{"formula": "H-capped Si(111) (one H per first-layer Si) functionalized with 2.6 Cl per nm² by displacement of H", "case": "recoil ejection of SiCl from the surface, kick along the outward normal to the group SiCl as a whole, which has 3 Si-Si bonds to the surface and whose Si lies 2.08 Å below the highest atom, 1.15 nm² cell at 0 K", "xc": "PBEsol on r²SCAN geometries", "remark": "the same calculation in r2SCAN missed its lab check on differences between elements' cohesive energies", "unrelaxed removal energy of neutral SiCl (all atoms fixed) [eV]": 6.12}